Simulation summary

When sulfur substituting for nitrogen (S_N) in orthorhombic silicon carbodiimide nitride (Si2CN4) (Aea2) (Wyckoff 8b site, 1-fold coordinated by C, mean neighbour distance 1.21 Å) is calculated with DFT (r2SCAN), the distance from the S atom to its nearest neighbour, C (charge +1) is 1.60 Å, the displacement of the S atom from the lattice site (charge +1) is 0.86 Å, the distance from the S atom to its nearest neighbour, C (charge 0) is 1.72 Å, the displacement of the S atom from the lattice site (charge 0) is 0.72 Å, the distance from the S atom to its nearest neighbour, Si (charge -1) is 2.00 Å and the displacement of the S atom from the lattice site (charge -1) is 0.82 Å.